Calculated properties

cubic UTi2 (space group Fd-3m); SevenNet-l3i5 (machine-learned potential); mean atomic volume 20 Å3/atom